First-principles data

According to DD-PBE0 on HSE06 geometries, C on O's site in hexagonal La2O3 in P-3m1 (charge 0, spin 1, on the O site with 6 La at a mean 2.73 Å, about C2h symmetry, nucleus: La with 7 O at 2.36 to 2.74 Å, 5.14 Å from the atom with the most spin, mean of 4 alike) has an integrated spin magnetization in the atom's Voronoi volume of 0.001 electrons.
At the DFT (r2SCAN) level, F on C's site next to Si on C's site in 4H-SiC in P63mc (in its lowest form at each charge) (remark: not checked against measurements) shows a minimum principal component of the elastic dipole tensor for q = 0 (positive = expansive) of 8.6 eV, a middle principal value of the elastic dipole tensor P_ij at q = 0 (positive = expands the crystal) of 31.3 eV and an elastic dipole tensor, max. principal value (q = 0, > 0 for expansion) of 48.0 eV.
According to hybrid DFT (HSE06), t-phase Hf0.25Zr0.75O2 (P42/nmc) with 12.5% Sc (cation-site basis) and 3.12% compensating O vacancies (O-site basis) (cell and ions relaxed to zero stress, single Zr21Hf7Sc4O62 SQS cell) (remark: the same calculation in r2SCAN+rVV10 missed its lab check) has a mean strain-clamped static permittivity, electronic plus ionic of 39.6, a smallest principal component of the clamped static dielectric tensor of 21.9, a second-largest principal static permittivity at constant strain of 42.5 and a highest principal static relative permittivity at constant strain of 54.4.
According to DD-r2SCAN, a Sc–Si defect pair (Sc_Hf–Si_Hf) in monoclinic HfO2 in P21/c (lowest-energy structure taken separately for each charge) (remark: not checked against measurements) has a defect relaxation volume in charge state -1 at E_F = E_VBM of 2.4 Å^3, a relaxation volume ΔV_rel of the -1 charge state, Fermi energy at the conduction band edge of 1.1 Å^3, a slope of defect formation energy vs. (001) biaxial tensile strain, charge state -1, Fermi level at VBM of 62 meV/% and a ∂E_form/∂ε for [100] uniaxial loading with free lateral relaxation, tensile strain positive, charge -1, Fermi energy at the VBM of -102 meV/%.
At the RPBE//r2SCAN+rVV10 level, the ligand transfer F* + SiHCl3 → Cl* + SiHFCl2, which hands Cl to a top Li atom (originally bonded to 5 F) on LiF(100) (1.18 nm^2 surface supercell) (remark: not checked against measurements) shows an adsorption energy of the unreacted molecule (negative = exothermic) of 0.24 eV, a ΔE_rxn (separated reactants → separated products) of 0.02 eV, a reaction energy before product desorption, relative to the separated reactants of 0.19 eV and an E_des(product) of -0.17 eV.
According to r2SCAN with semicore states, an In atom (bonded to 6 O at 2.13 to 2.25 Å) (the lower in coupling of 2 such) in amorphous In-Ga mixed oxide with a molar In-to-Ga ratio of 2:1 (defect-free quenched configuration #4) (remark: such values missed their lab check, which had only other elements; a learned potential made the glass) has a ¹¹⁵In NQCC (C_Q) of -61 MHz.
According to r2SCAN ΔSCF on r2SCAN+rVV10 geometries, a C atom (in CH3; bonded to 3 H, and to 3 Co of the surface) of reacted SiMe3(NHSiMe3) (split into C5H16NSi2 (on Co) and CH3 (on Co)) on bare Co(0001) (coverage 0.68 per nm²) (remark: its lab check passed, but had no case like this; other products may be lower) has a binding energy of the C 1s photoemission line (zero at the Fermi level, calibrated using one measured line) of 283.76 eV.
At the hybrid DFT (HSE06) level, a C–Zn defect pair (C_O–Zn_Al) in alpha-Al2O3 in R-3c (charge -1, spin 1, about C1 symmetry, nucleus: Zn with 4 O at 1.95 to 2.16 Å and 1 C at 2.14 Å, part of the defect, 2.14 Å from the atom with the most spin) (remark: the isotropic part lacks core polarization) shows a ⁶⁷Zn principal hyperfine coupling constant (smallest in magnitude) of 24.2 MHz, a zinc-67 hyperfine interaction along the principal axis of intermediate coupling strength of 25.5 MHz and a zinc-67 hyperfine interaction along the principal axis of strongest coupling of 39.9 MHz.